dissociation of adsorbed CoCl2 into CoCl* and Cl* on Si-terminated CoSi2(111) bearing 5.4 CH3 per nm², periodic surface cell of 1.12 square nanometres by rev-vdW-DF2 (remark: the saddle has no imaginary mode on a rigid slab; the surface itself rearranges) => Co-Cl distance in the transition state (breaking bond) 3.53 Å, net Bader charge on the adsorbate in the transition state -1.50 e, zero-point correction to the forward barrier -0.01 eV